DFT results

CoAl (Pm-3m), free-standing 1.2 nm thick (110) film, 6 atomic layers, with 8.9 F atoms/nm² adsorbed in an ordered layer on the top face, 300 K, current along [1-10] | RPBE on rescaled PBEsol geometries (remark: not checked against measurements) | ballistic conductance per unit width for a Fermi level shift of -0.2 eV 6.61 G₀/nm | ballistic conductance per unit width for a Fermi level shift of -0.1 eV 6.33 G₀/nm | ballistic conductance per unit width for a Fermi level shift of +0.1 eV 4.74 G₀/nm | ballistic conductance per unit width for a Fermi level shift of +0.2 eV 5.16 G₀/nm
ruthenium (P6_3/mmc, #194), suspended (0001)-oriented film, 0.64 nm in thickness,, 3 atomic layers thick, top surface covered by an ordered hydrogen overlayer at 7.9 atoms nm⁻², T = 300 K, current ∥ [11-20] | PBEsol on rescaled r2SCAN geometries (remark: not checked against measurements) | ballistic conductance per unit width for a Fermi level shift of -0.2 eV 10.7 G₀/nm | ballistic conductance per unit width for a Fermi level shift of -0.1 eV 11.3 G₀/nm | ballistic conductance per unit width for a Fermi level shift of +0.1 eV 12.2 G₀/nm | ballistic conductance per unit width for a Fermi level shift of +0.2 eV 12.8 G₀/nm
cobalt disilicide (Fm-3m, #225), suspended (110)-oriented film, 0.75 nm in thickness,, 4-monolayer film, J ∥ [1-10], 300 K | RPBE on rescaled r2SCAN geometries (remark: not checked against measurements) | ballistic conductance per unit width for a Fermi level shift of -0.2 eV 6.15 G₀/nm | ballistic conductance per unit width for a Fermi level shift of -0.1 eV 6.21 G₀/nm | ballistic conductance per unit width for a Fermi level shift of +0.1 eV 7.68 G₀/nm | ballistic conductance per unit width for a Fermi level shift of +0.2 eV 6.62 G₀/nm
NiAl (Pm-3m), free-standing 1.07 nm thick (111) film, 13 atomic layers, both faces Al-terminated, with 7.1 H atoms/nm² adsorbed in an ordered layer on the top face, 300 K, current along [1-21] | RPBE on rescaled r2SCAN geometries (remark: not checked against measurements) | ballistic conductance per unit width for a Fermi level shift of -0.2 eV 8.81 G₀/nm | ballistic conductance per unit width for a Fermi level shift of -0.1 eV 9.73 G₀/nm | ballistic conductance per unit width for a Fermi level shift of +0.1 eV 9.74 G₀/nm | ballistic conductance per unit width for a Fermi level shift of +0.2 eV 10.4 G₀/nm
RhAl (Pm-3m), free-standing 1.47 nm thick (110) film, 7 atomic layers, 300 K, current along [1-10] | r²SCAN (remark: not checked against measurements) | ballistic conductance normalised to width 6.67 G₀/nm | ballistic Landauer conductance per cross-sectional area G/A 0.351 ×10¹⁵ S/m² | specific ballistic conductance (G/A) divided by its bulk value 0.853 | relative conductivity σ/σ_bulk (constant-τ approximation, same τ for both) 0.798
tantalum (Im-3m, #229), suspended (111)-oriented film, 0.48 nm in thickness,, 5-monolayer film, J ∥ [1-21], 300 K | r²SCAN (remark: not checked against measurements; magnetic here, unlike the bulk, perhaps spuriously; functionals differ widely on its moments) | ballistic conductance per unit width for a Fermi level shift of -0.2 eV 3.63 G₀/nm | ballistic conductance per unit width for a Fermi level shift of -0.1 eV 3.04 G₀/nm | ballistic conductance per unit width for a Fermi level shift of +0.1 eV 3.92 G₀/nm | ballistic conductance per unit width for a Fermi level shift of +0.2 eV 3.62 G₀/nm
MoP (P-6m2), free-standing 1.75 nm thick (0001) film, 11 atomic layers, both faces Mo-terminated, with 5.5 O atoms/nm² adsorbed in an ordered layer on the top face, 300 K, current along [11-20] | PBEsol on rescaled r2SCAN geometries (remark: not checked against measurements) | ballistic conductance per unit width for a Fermi level shift of -0.2 eV 12.0 G₀/nm | ballistic conductance per unit width for a Fermi level shift of -0.1 eV 11.6 G₀/nm | ballistic conductance per unit width for a Fermi level shift of +0.1 eV 11.6 G₀/nm | ballistic conductance per unit width for a Fermi level shift of +0.2 eV 11.4 G₀/nm
rhodium (Fm-3m, #225), suspended (110)-oriented film, 0.94 nm in thickness,, 7-monolayer film, J ∥ [001], 300 K | PBEsol + non-self-consistent spin-orbit coupling on rescaled r2SCAN geometries (remark: not checked against measurements; functionals differ widely on its moments) | ballistic conductance normalised to width 17.6 G₀/nm | ballistic Landauer conductance per cross-sectional area G/A 1.46 ×10¹⁵ S/m² | specific ballistic conductance (G/A) divided by its bulk value 0.621 | relative conductivity σ/σ_bulk (constant-τ approximation, same τ for both) 0.340
scandium trialuminide (Pm-3m, #221), suspended (111)-oriented film, 3.07 nm in thickness,, 13 atomic layers thick, top surface covered by an ordered hydrogen overlayer at 3.5 atoms nm⁻², T = 300 K, current ∥ [10-1] | RPBE on rescaled r2SCAN geometries (remark: not checked against measurements) | ballistic conductance normalised to width 14.6 G₀/nm | ballistic Landauer conductance per cross-sectional area G/A 0.366 ×10¹⁵ S/m² | specific ballistic conductance (G/A) divided by its bulk value 0.651 | relative conductivity σ/σ_bulk (constant-τ approximation, same τ for both) 0.465 | ballistic conductance relative to the clean film along the same crystal direction 0.971
titanium trialuminide (I4/mmm, #139), suspended (112)-oriented film, 1.14 nm in thickness,, D022 structure, 5 atomic layers, 300 K, current along [1-10] | PBEsol on rescaled r2SCAN geometries (remark: not checked against measurements; functionals differ widely on its moments) | ballistic conductance per unit width for a Fermi level shift of -0.2 eV 6.49 G₀/nm | ballistic conductance per unit width for a Fermi level shift of -0.1 eV 5.41 G₀/nm | ballistic conductance per unit width for a Fermi level shift of +0.1 eV 5.08 G₀/nm | ballistic conductance per unit width for a Fermi level shift of +0.2 eV 5.18 G₀/nm
molybdenum disilicide (I4/mmm, #139), suspended (110)-oriented film, 0.68 nm in thickness,, 3-monolayer film, J ∥ [1-1-1], 300 K | PBEsol on rescaled r2SCAN geometries (remark: not checked against measurements) | ballistic conductance per unit width for a Fermi level shift of -0.2 eV 7.02 G₀/nm | ballistic conductance per unit width for a Fermi level shift of -0.1 eV 5.85 G₀/nm | ballistic conductance per unit width for a Fermi level shift of +0.1 eV 4.57 G₀/nm | ballistic conductance per unit width for a Fermi level shift of +0.2 eV 3.80 G₀/nm
osmium (P6_3/mmc, #194), suspended (0001)-oriented film, 0.22 nm in thickness,, 1 ML, T = 300 K, I ∥ [11-20] | RPBE on rescaled r2SCAN geometries (remark: not checked against measurements; the relaxation wasn't fully converged; functionals differ widely on its moments) | ballistic conductance per unit width for a Fermi level shift of -0.2 eV 10.6 G₀/nm | ballistic conductance per unit width for a Fermi level shift of -0.1 eV 10.7 G₀/nm | ballistic conductance per unit width for a Fermi level shift of +0.1 eV 10.3 G₀/nm | ballistic conductance per unit width for a Fermi level shift of +0.2 eV 10.1 G₀/nm
tantalum arsenide (I4_1md, #109), suspended (100)-oriented film, 1.21 nm in thickness,, 7-monolayer film, J ∥ [001], 300 K | PBEsol + non-self-consistent spin-orbit coupling on rescaled r2SCAN geometries (remark: not checked against measurements; functionals differ widely on its moments) | ballistic conductance normalised to width 1.57 G₀/nm | ballistic Landauer conductance per cross-sectional area G/A 0.102 ×10¹⁵ S/m² | specific ballistic conductance (G/A) divided by its bulk value 5.21 | relative conductivity σ/σ_bulk (constant-τ approximation, same τ for both) 2.80
Ir (Fm-3m), free-standing 0.68 nm thick (110) film, 5 atomic layers, 300 K, current along [001] | RPBE on rescaled r2SCAN geometries (remark: not checked against measurements; functionals differ widely on its moments) | ballistic conductance per unit width for a Fermi level shift of -0.2 eV 11.3 G₀/nm | ballistic conductance per unit width for a Fermi level shift of -0.1 eV 11.9 G₀/nm | ballistic conductance per unit width for a Fermi level shift of +0.1 eV 12.4 G₀/nm | ballistic conductance per unit width for a Fermi level shift of +0.2 eV 12.5 G₀/nm
titanium disilicide (Fddd, #70), suspended (001)-oriented film, 0.64 nm in thickness,, a < b < c setting, 3 atomic layers thick, ordered O adlayer on the top surface at 5.1 atoms/nm², T = 300 K, transport along [100] | r²SCAN (remark: not checked against measurements) | ballistic conductance normalised to width 2.65 G₀/nm | ballistic Landauer conductance per cross-sectional area G/A 0.321 ×10¹⁵ S/m² | specific ballistic conductance (G/A) divided by its bulk value 0.480 | relative conductivity σ/σ_bulk (constant-τ approximation, same τ for both) 0.220 | ballistic conductance relative to the clean film along the same crystal direction 0.522
NiSi2 (Fm-3m), free-standing 3.11 nm thick (111) film, 30 atomic layers, both faces Si-terminated and cut 0.78 Å above the next Ni layer, 300 K, current along [10-1] | r²SCAN (remark: not checked against measurements) | ballistic conductance normalised to width 18.5 G₀/nm | ballistic Landauer conductance per cross-sectional area G/A 0.462 ×10¹⁵ S/m² | specific ballistic conductance (G/A) divided by its bulk value 0.838 | relative conductivity σ/σ_bulk (constant-τ approximation, same τ for both) 0.686
copper (Fm-3m, #225), suspended (111)-oriented film, 1.86 nm in thickness,, 9 atomic layers thick, top surface covered by an ordered oxygen overlayer at 9 atoms nm⁻², T = 300 K, current ∥ [1-21] | r²SCAN (remark: not checked against measurements; magnetic here, unlike the bulk, perhaps spuriously; functionals differ widely on its moments) | ballistic conductance normalised to width 21.6 G₀/nm | ballistic Landauer conductance per cross-sectional area G/A 0.902 ×10¹⁵ S/m² | specific ballistic conductance (G/A) divided by its bulk value 0.799 | relative conductivity σ/σ_bulk (constant-τ approximation, same τ for both) 0.609 | G↑/(G↑ + G↓) in the ballistic limit (↑ = majority spin) 52 % | ballistic conductance relative to the clean film along the same crystal direction 0.819
TiN (Fm-3m), free-standing 3.06 nm thick (111) film, 25 atomic layers, both faces Ti-terminated, 300 K, current along [1-21] | PBEsol on rescaled r2SCAN geometries (remark: not checked against measurements) | ballistic conductance per unit width for a Fermi level shift of -0.2 eV 26.7 G₀/nm | ballistic conductance per unit width for a Fermi level shift of -0.1 eV 26.9 G₀/nm | ballistic conductance per unit width for a Fermi level shift of +0.1 eV 29.3 G₀/nm | ballistic conductance per unit width for a Fermi level shift of +0.2 eV 31.0 G₀/nm
AlIr (Pm-3m, #221), suspended (111)-oriented film, 0.43 nm in thickness,, 5 atomic planes, both outermost planes Al, [10-1] transport at 300 K | RPBE on rescaled r2SCAN geometries (remark: not checked against measurements) | ballistic conductance normalised to width 3.98 G₀/nm | ballistic Landauer conductance per cross-sectional area G/A 0.705 ×10¹⁵ S/m² | specific ballistic conductance (G/A) divided by its bulk value 2.20 | relative conductivity σ/σ_bulk (constant-τ approximation, same τ for both) 1.34
aluminum (Fm-3m, #225), suspended (111)-oriented film, 0.69 nm in thickness,, 3 atomic layers thick, top surface covered by an ordered chlorine overlayer at 7.3 atoms nm⁻², T = 300 K, current ∥ [10-1] | RPBE on rescaled r2SCAN geometries (remark: not checked against measurements; partly reconstructed from the ideal cut; the adsorbed atoms are so close that they probably repel and overlap) | ballistic conductance normalised to width 13.4 G₀/nm | ballistic Landauer conductance per cross-sectional area G/A 1.48 ×10¹⁵ S/m² | specific ballistic conductance (G/A) divided by its bulk value 1.03 | relative conductivity σ/σ_bulk (constant-τ approximation, same τ for both) 0.884 | ballistic conductance relative to the clean film along the same crystal direction 1.25
molybdenum (Im-3m, #229), suspended (100)-oriented film, 0.63 nm in thickness,, 4 atomic layers thick, top surface covered by an ordered nitrogen overlayer at 10.1 atoms nm⁻², T = 300 K, current ∥ [001] | r²SCAN (remark: not checked against measurements; magnetic here, unlike the bulk, perhaps spuriously; functionals differ widely on its moments) | ballistic conductance normalised to width 8.20 G₀/nm | ballistic Landauer conductance per cross-sectional area G/A 1.01 ×10¹⁵ S/m² | specific ballistic conductance (G/A) divided by its bulk value 0.818 | relative conductivity σ/σ_bulk (constant-τ approximation, same τ for both) 0.468 | G↑/(G↑ + G↓) in the ballistic limit (↑ = majority spin) 52 % | ballistic conductance relative to the clean film along the same crystal direction 0.834
platinum (Fm-3m, #225), suspended (111)-oriented film, 2.94 nm in thickness,, 13-monolayer film, J ∥ [10-1], 300 K | RPBE on rescaled PBEsol geometries (remark: not checked against measurements) | ballistic conductance per unit width for a Fermi level shift of -0.2 eV 68.8 G₀/nm | ballistic conductance per unit width for a Fermi level shift of -0.1 eV 72.3 G₀/nm | ballistic conductance per unit width for a Fermi level shift of +0.1 eV 57.3 G₀/nm | ballistic conductance per unit width for a Fermi level shift of +0.2 eV 47.7 G₀/nm
ruthenium aluminide (Pm-3m, #221), suspended (110)-oriented film, 2.95 nm in thickness,, 14 atomic layers thick, top surface covered by an ordered oxygen overlayer at 7.9 atoms nm⁻², T = 300 K, current ∥ [001] | PBEsol on rescaled r2SCAN geometries (remark: not checked against measurements; functionals differ widely on its moments) | ballistic conductance normalised to width 44.6 G₀/nm | ballistic Landauer conductance per cross-sectional area G/A 1.17 ×10¹⁵ S/m² | specific ballistic conductance (G/A) divided by its bulk value 0.917 | relative conductivity σ/σ_bulk (constant-τ approximation, same τ for both) 0.725 | ballistic conductance relative to the clean film along the same crystal direction 0.978
niobium (Im-3m, #229), suspended (110)-oriented film, 0.7 nm in thickness,, 3-monolayer film, J ∥ [1-1-1], 300 K | RPBE on rescaled r2SCAN geometries (remark: not checked against measurements) | ballistic conductance per unit width for a Fermi level shift of -0.2 eV 13.9 G₀/nm | ballistic conductance per unit width for a Fermi level shift of -0.1 eV 12.9 G₀/nm | ballistic conductance per unit width for a Fermi level shift of +0.1 eV 13.4 G₀/nm | ballistic conductance per unit width for a Fermi level shift of +0.2 eV 13.4 G₀/nm
tungsten (Im-3m, #229), suspended (111)-oriented film, 1.83 nm in thickness,, 20-monolayer film, J ∥ [1-21], 300 K | r²SCAN (remark: not checked against measurements) | ballistic conductance normalised to width 8.76 G₀/nm | ballistic Landauer conductance per cross-sectional area G/A 0.371 ×10¹⁵ S/m² | specific ballistic conductance (G/A) divided by its bulk value 0.448 | relative conductivity σ/σ_bulk (constant-τ approximation, same τ for both) 0.233
silver (Fm-3m, #225), suspended (110)-oriented film, 0.73 nm in thickness,, 5-monolayer film, J ∥ [001], 300 K | RPBE on rescaled r2SCAN geometries (remark: not checked against measurements) | ballistic conductance normalised to width 7.22 G₀/nm | ballistic Landauer conductance per cross-sectional area G/A 0.752 ×10¹⁵ S/m² | specific ballistic conductance (G/A) divided by its bulk value 0.914 | relative conductivity σ/σ_bulk (constant-τ approximation, same τ for both) 0.771